Simulation summary

crystal; symmetry; case; theory; remark; result
monoclinic Rb3FeO3; C2/m, No. 12; indium-on-iron substitution, 1 out of 4; vdW-DF-cx; doubtful: it includes the strain energy of another functional's geometry; substitutional energy 0.28 eV
(11-20) rhombohedral ordered Mg0.25Hg0.75Te surface; R3m, No. 160; 11.5 Å thick film; HSE; -; calculated lowest direct band-gap energy E_dir 1.363 eV